According to r²SCAN on HSE06 geometries, the N–Sc complex ($\mathrm{N_{i}}$–$\mathrm{Sc_{Al}}$) in wurtzite AlN (charge 0, spin 1/2, about Cs symmetry, nucleus: N with 4 Al at 1.87 to 1.90 Å, 2.74 Å from the atom with the most spin, mean of 2 alike) (remark: in a test radical the isotropic part was over 25% off the all-electron value) has an isotropic ¹⁴N hyperfine coupling a of 10.1 MHz and an axial ¹⁴N hyperfine coupling b (A∥ = a + 2b) of 2.22 MHz.